DFT results

BaGdSb [I4/mmm]
functional: r2SCAN+rVV10
density: 6.40 g/cm³
energy above competing phases: 20 meV/atom
cohesive energy: 4.17 eV/atom
states at Fermi level: 0.72 per eV per atom

Tc3As7 [#229], compare: mixture
functional: BEEF-vdW
formation energy in BEEF-vdW: -0.137 eV per atom
spread of the formation energy over BEEF-vdW's ensemble: 0.121 eV per atom
spread of the energy above the mixture of its competing phases: 77 meV per atom
share of the ensemble in which it lies below the mixture of its competing phases: 54 %

YRhPb [#189]
functional: PBE
density: 9.94 g/cm³
energy above competing phases: -82 meV/atom
cohesive energy: 4.94 eV/atom
states at Fermi level: 0.67 per eV per atom

RbKI2 [Fm-3m]
functional: QSGW with the vertex
band gap by QSGW with the vertex: 5.90 eV
least direct gap by QSGW with the vertex: 6.25 eV

BaNiSi3O9 [#188]
functional: r2SCAN
density: 3.98 g/cm³
energy above competing phases: 57 meV/atom
cohesive energy: 5.90 eV/atom

CsRbNiF6 [F-43m]
functional: DD-r2SCANH with spin-orbit coupling
computed band gap: 7.75 eV

thallium(III) oxychloride (TlOCl) [#59]
functional: HSE06+D3
formation energy: -0.74 eV per atom

Co2ZnGa [#139]
functional: r2SCAN
largest atomic moment: 1.16 μB
magnetisation: 0.00 T
size of the spin polarisation at Fermi level: 0.0 %
lead of parallel spins over the best other order: -31.1 meV per magnetic atom

B2 PdAl [#221]
functional: r2SCAN
volume: 14.2 Å³ per atom

PbAl2S4 [#97]
functional: a learned potential, on slabs that it relaxed and DFT didn't
mean surface energy of the equilibrium shape, from slabs that a learned potential relaxed and DFT didn't: 0.40 J/m²
share of the equilibrium shape on its main form of face, from slabs that a learned potential relaxed and DFT didn't: 45 %
flatness of the equilibrium shape, from slabs that a learned potential relaxed and DFT didn't: 1
elongation of the equilibrium shape, from slabs that a learned potential relaxed and DFT didn't: 2.67
sphericity of the equilibrium shape, from slabs that a learned potential relaxed and DFT didn't: 0.84

eulytine (bismuth orthosilicate)
functional: G0W0 from r2SCAN (with r2SCAN's spin-orbit coupling added)
computed least direct gap by G0W0 with spin-orbit coupling: 5.62 eV
computed excess of the least direct gap over the band gap by G0W0 with spin-orbit coupling: 0.07 eV

ZnTe, doped with 10^20.2 cm⁻³ As, grown at 250 °C with anion share 0.23 and 10^−1 bar of hydrogen, annealed at 250 °C
functional: VASP (PBEsol)
remark: an upper limit
log10 of the compensating charge per cm³: 12

MER-type SiO2 at 270 K and 1 bar, pure Kr
functional: VASP (PBE-D3)
barrier through the crystal: 6.91 RT
log10 of the Henry constant in mmol/(g bar): 1.15

CsLaRu4As4 [P4/mmm]
functional: PBE
net magnetic moment: 0.00 μB per atom

rhombohedral lanthanum aluminium oxide [#167], gap: HSE06, wavelength: 589, thickness: 500
functional: r2SCAN
computed Kane energy of the transition across the least direct gap: 0.02 eV

Si: silicon with 2 O and 1 Si added, structure 555e7c
functional: our DFT code (PBEsol)
energy from the start: -0.48 eV